First-principles data

In4Ga2PAs5 (C2) was studied in HSE, where its calculated widest gap near the Fermi level equals 0.701 eV and its calculated gap between filled and empty levels equals 0.701 eV.

MgZn3Se2Te2 (P3m1) was studied in r²SCAN, where its calculated widest gap near the Fermi level equals 1.281 eV and its calculated gap between filled and empty levels equals 1.281 eV.

Vanadium at the sulfur position in BaSrS2O8 (P-3m1) (1 in 6) was studied in HSE, where its calculated widest gap near the Fermi level equals 4.482 eV, its calculated gap between filled and empty levels equals 1.485 eV, its net spin moment of the cell equals 1 μB and its largest spin moment on one atom equals 0.352 μB.

Within LDA, neutral Vac(Zn) (site 5 of 5) in Hg2Zn5Se2Te5 (P1) (28-atom cell) is found to have a calculated widest gap near the Fermi level of 0.606 eV and a calculated gap between filled and empty levels of 0.000 eV.

Rh(Si) (site 2 of 2) in 4H-SiC (1 in 16) was studied in PBE0 (remark: doubtful), where its calculated widest gap near the Fermi level equals 1.129 eV, its net spin moment of the cell equals 0.500 μB and its largest spin moment on one atom equals 0.243 μB. Experimentally, undoped SiC (4H, P63mc) has a band gap of 3.23 eV (indirect).

Fe(Ga) (site 1 of 4) in Ga6PAs5 (Pmm2) (1 in 24) was studied in HSE, where its calculated widest gap near the Fermi level equals 0.816 eV, its calculated gap between filled and empty levels equals 0.816 eV, its net spin moment of the cell equals 5 μB and its largest spin moment on one atom equals 3.721 μB.

Within HSE, C substituting for N (site 2 of 2) in Ga4N3P (I-42m) (16.7% C) (remark: doubtful: the cells may be in different spin or electronic states, so their differences needn't come from the stated change) is found to have a calculated widest gap near the Fermi level of 0.613 eV.

Within HSE, Cd(Tl) in thallium aluminum fluoride Tl2AlF5 (Cmcm) (1 in 8) is found to have a calculated widest gap near the Fermi level of 2.603 eV, a calculated gap between filled and empty levels of 1.599 eV, a net spin moment of the cell of 1 μB and a largest spin moment on one atom of 0.249 μB.